| formula | symmetry | case | functional | density of states at the Fermi level [states/eV per atom] |
|---|---|---|---|---|
| ScCd4 | I4/m | -2% uniaxial strain along [001] | AM05 | 0.549 |